First-principles data

When a Zn atom (with a share of the trapped electrons; neighbours O at 1.95, 2.04 and 2.04 Å; nearest metal Ga at 2.55 Å; 1.67 Å from the defect) at an O vacancy (charge 0; the missing O was bonded to 1 Ga and 2 Zn; nearest metals Ga at 1.5 Å, Zn at 1.7 Å, Zn at 2.8 Å, In at 3.1 Å and Ga at 3.6 Å) in a-InGaZnO4 at a low density of 4.75 g/cm³ is calculated with r2SCAN meta-GGA (remark: such values missed their lab check; a learned potential made the glass; the sign means little, as η is near 1), the quadrupole coupling C_Q of ⁶⁷Zn is -19.2 MHz and the field-gradient asymmetry η is 0.94.